First-principles data

Ir(111) (clean surface), ordered monolayer of the thiol C12H23F3S (R-SH → RS* + ½ H2, R = 12,12,12-trifluorododecyl), 3.14 molecules per nm², 1 per cell
functional: rev-vdW-DF2
remark: not checked against measurements; a thicker slab probably binds a little more strongly
average reaction energy per adsorbate (uncoated surface and gas as reference, negative = favourable): -2.82 eV
monolayer formation energy per unit area from the uncoated surface and the gas (negative if favourable): -8.9 eV/nm²

ZrSiO4 in I41/amd, Pd migration by the interstitial mechanism, path: the lowest for long-range travel along one line, charge 0
functional: PBEsol
remark: a rival form or path lies close; not checked against measurements
lowest principal value of the elastic dipole difference, saddle point minus orientation-averaged ground state (positive = expansive): -2.8 eV
intermediate principal value of the saddle-point elastic dipole tensor relative to the orientation-averaged ground state (positive = expansive): -1.2 eV
largest principal value of the saddle-point elastic dipole tensor relative to the orientationally averaged ground-state dipole tensor (positive for lattice expansion): 2.4 eV

Si2N2O in Cmc21, Al on Si's site next to B on Si's site, charge -1, spin 1/2, about C1 symmetry, nucleus: N with 1 B at 1.62 Å, 1 Si at 1.77 Å and 1 Al at 1.90 Å, with the most spin
functional: HSE06
a$_{iso}$(¹⁴N): 28.3 MHz
¹⁴N anisotropic hyperfine constant b (A∥ = a + 2b): 39.2 MHz
e²Qq/h (¹⁴N): 4.84 MHz
EFG asymmetry (V$_{xx}$ − V$_{yy}$)/V$_{zz}$: 0.47
site spin magnetisation (Voronoi-cell integration): 0.837 electrons
s contribution to the site's PAW-sphere spin magnetisation: 0.021 electrons

the gas-phase protolysis Pt(MeCp)(CH3)3 + CH3SH → Pt(CH3S)(CH3)3 + MeCpH, MeCpH: 1-methylcyclopentadiene
functional: PW6B95-D3(BJ)//ωB97X-D3(BJ)
remark: the same calculation in ωB97M-V missed its lab check on transition metals' reaction enthalpies
enthalpy of reaction at 298 K: 80.0 kJ/mol

cubic RuSi (ruthenium monosilicide) in Pm$\bar{3}$m, Ti$_\text{i}$ defect
functional: r2SCAN
remark: not checked against measurements; it pushes an atom of Si off its site
heat of solution of Ti from bulk titanium: 5.51 eV

bare Ge(100), with buckled dimers (p(2×2)), C atom (bonded to 3 H and N; one of 6 alike) of intact adsorbed ZrCp(NMe2)3, coverage 0.78 per nm²
functional: r2SCAN on r2SCAN+rVV10 geometries
ground-state QTAIM charge of C: 0.27 e
net Bader charge of the core-ionized carbon atom, core-hole charge included: -0.81 e
core-hole-induced increase in the adsorbate's Bader electron count (overestimates CT): 0.20
range of initial-state C 1s core-level shifts among like atoms (max − min): 0.54 eV

the reaction CH3CH2I* → CH2CH2I* + H* on Mo(110) precovered with 1.1 PhMe per nm², 1.75 nm² cell
functional: harmonic transition-state theory on RPBE//rev-vdW-DF2
remark: an adsorbed state may be short-lived; the path may rise further; only an estimate, as no saddle converged; further bonds break past the saddle
log10 k$_{b}$ (s⁻¹ per site, unit coverages) at 300 °C: 12.6

a-SiO$_{2}$ with 4.1 surface OH sites per nm², band of the symmetric C-H stretch of CH3 bonded to O (3 modes per cell) at the reacting site before the step O-H* + O-Hf(OMe)3* → (O)2Hf(OMe)2* + MeOH (earlier: Hf(OMe)4 monomer binds at O-H and loses OMe as MeOH), 1.5 nm² cell
functional: rev-vdW-DF2
remark: not checked against measurements; one small patch, and a learned potential made the glass
out-of-plane IR intensity per cell: 110 km/mol

amorphous Ta$_{2}$O$_{5}$ with an areal OH density of 4.7 groups/nm², reaction O-Zr(NEtMe)3* + H2O → O-Zr(NEtMe)2(OH)* + HNEtMe (co-reactant's ligand exchange; following O-H* + Zr(NEtMe)4 → O-Zr(NEtMe)3* + HNEtMe; the grafted Zr is bonded to one O and one OH of the surface), 1.27 nm² cell
functional: r2SCAN+rVV10
remark: this method missed its lab check on barriers; a barrierless path may exist; a higher saddle may lie on the way; a lower path may exist; one patch of a glass that a learned potential made; other bonds change too; the saddle covers only a later part of the step
forward barrier from the beginning of the reaction path: 0.02 eV
E$_{TS}$ relative to separated reactants: -1.15 eV

Si dangling bond backed by N_2O, with added S, in the interface region of Si$_{4}$O$_{5}$N$_{2}$ on a Si(001) substrate, 1.9 Å into the amorphous Si4O5N2 from interface 1
functional: TASK
remark: one site in one model; a lower structure may be missing; the same calculation in HSE06 missed its lab check
0/-1 trap level above the silicon valence band edge: 0.02 eV

the second intermediate in the aqueous cleavage of the Si-O bond of Si(OSiH3)(OH)2-OH (a cluster model of SiO2) by F⁻ with NH4⁺, 3 further explicit waters, etchant at 1 mol/L, its parts already together, associative path; at this point: adduct
functional: B3LYP-D4/C-PCM
Si–O distance to the leaving group: 1.889 Å
Si–F bond distance (new bond): 1.704 Å
angle of the new bond relative to the bond to the leaving group: 176 °

the gas-phase oxidative addition Rh(hfac)(CO) + CH3OH → RhH(CH3O)(hfac)(CO), hfac: hexafluoroacetylacetonate
functional: ωB97X-D3(BJ)
Rh Hirshfeld charge (first reactant): 0.31 e
length of the oxygen–hydrogen bond that reacts in the second reactant: 0.96 Å
Mayer bond order of the reacting O-H bond in the second reactant: 0.98
Hirshfeld partial charge on the O atom of the second reactant: -0.26 e

amorphous InGaZnO4 with 6.9 OH per nm², band of the O-H stretch of weakly hydrogen-bonded OH bonded to Ga (one mode per cell) at the reacting site before the step O-H* + MoO2Cl2 → O-MoO2Cl* + HCl, 1.2 nm² cell
functional: r2SCAN+rVV10
remark: not checked against measurements; one small patch, and a learned potential made the glass
out-of-plane IR intensity per cell: 0.9 km/mol

α-AlF$_{3}$(01$\bar{1}$2) at its sixfold-coordinated site, reaction Al* + 3 F* + 2 Htfac(g) → Al vacancy + AlF(tfac)2(g) + 2 HF(g) (tfac = trifluoroacetylacetonate) at a top Al atom (originally bonded to 6 F), 1.92 nm² cell
functional: r2SCAN+rVV10
remark: this method missed its lab check on which materials etch
overall energy of reaction per atom etched: 4.69 eV

amorphous Ga-Zn mixed oxide with a molar Ga-to-Zn ratio of 1:5, Zn atom (bonded to 4 O; 3.03 Å from the defect) at interstitial H (charge -1; as H on metal; nearest metals Zn at 1.5 Å, Zn at 2.0 Å, Zn at 2.7 Å, Zn at 2.8 Å and Zn at 3.0 Å)
functional: LAK on r2SCAN geometries
remark: such values missed their lab check; a learned potential made the glass; usually not the lowest form at this charge
electric quadrupole interaction constant C_Q(⁶⁷Zn): 27.5 MHz

c-C(CO)CHCHCHCH/Pt(111)
functional: rev-vdW-DF2
remark: this method missed its lab check
energy of adsorption (negative = exothermic): -3.21 eV
ΔE$_{form}$ with H$_{2}$O, CH$_{4}$ and H$_{2}$ gases as the energy reference: 5.97 eV

ZnO, layered hexagonal, buckling suppressed by constraint, Cd dopant on 8.33% of cation sites, clamped to the wurtzite phase's (0001) plane at -2% biaxial strain, one quasi-random Zn44Cd4O48 cell
functional: r2SCAN+rVV10
average QTAIM atomic charge of Zn: 1.27 e
average QTAIM atomic charge of Cd: 1.25 e
average QTAIM atomic charge of O: -1.27 e

amorphous Ga-Zn oxide (Ga:Zn = 5:1), Ga atom (bonded to 4 O; 2.72 Å from the defect) at interstitial H (charge -1; as H on metal; nearest metals Ga at 1.5 Å, Ga at 2.7 Å, Ga at 2.8 Å, Ga at 3.2 Å and Zn at 3.4 Å)
functional: LAK on r2SCAN geometries
remark: such values missed their lab check; a learned potential made the glass; usually not the lowest form at this charge
C_Q (e²qQ/h) of ⁷¹Ga: -23.5 MHz

Zr(NEtMe)4 adsorbed on Si(111), with one Cl on each top Si atom, coverage 0.65 per nm², intact
functional: r2SCAN+rVV10
remark: not checked against measurements; the gap nearly closes, so it's sensitive to the cell and method
adsorption energy, defined as E(adsorbate/surface) − E(surface) − E(free adsorbate): -0.69 eV

interstitial O near the interface of Al2O3 on Ge(001), 1.5 Å into the Ge from interface 2, the lower (001) face of Ge against Al2O3, bonded to 2 Ge at charge 0, bonded to 1 Al + 2 Ge at charge -2, Fermi level at the VBM of Ge, against O2 molecules
functional: HISS
remark: one site in one model; not checked against measurements
E$_{form}$(q = -2): -0.10 eV

rutile (titanium dioxide), Mo$_\text{Ti}$ defect, charge -1, spin 3/2, about D2h symmetry, nucleus: Ti with 6 O at 1.92 to 2.00 Å, 3.56 Å from the atom with the most spin, mean of 4 alike
functional: HSE06
site spin magnetisation (Voronoi-cell integration): 0.038 electrons
s contribution to the site's PAW-sphere spin magnetisation: 0.001 electrons
p-orbital spin population in the atom's PAW sphere: 0.001 electrons
N$_{d}$↑ − N$_{d}$↓ in the atom's PAW sphere: 0.038 electrons

the aqueous cleavage of the Ge-O bond of Ge(OH)3-OSiH3 (a cluster model of SiGe's oxide) by HF2⁻, 2 further explicit waters, etchant at 1 mol/L, associative path
functional: B3LYP-D4/C-PCM
remark: this method missed its lab check
free energy rise between the two structures that determine the ωB97M-V barrier (25 °C): 39.2 kJ/mol

interstitial H in amorphous Ga-Sn-Zn oxide (Ga:Sn:Zn = 1:2:4), charge 0, with H bonded to Zn at 1.74 Å, and 2.41 Å from the nearest O
functional: r2SCAN
remark: a learned potential made the glass
Bader charge on H: -0.12 e

Ce-doped MgZnO$_{2}$ (Pmc2₁), 12.5% Ce_Zn, 2.6×10²¹ cm⁻³, ordered alloy, periodic array of neutral dopants, at the undoped r2SCAN lattice, no spin-orbit coupling
functional: HSE06 on r2SCAN geometries
remark: this method missed its lab check
computed E$_{g}$(charged) − E$_{g}$(neutral) for the undoped host with as many extra electrons in jellium: -0.304 eV
optical bandgap increase of the undoped host with as many excess electrons in a homogeneous neutralizing background: 1.417 eV
electron optical mass in the jellium-doped pure host at equal carrier density: 0.547 m₀
bare free-carrier plasmon energy of the impurity-free host with the same number of added electrons in jellium: 2.58 eV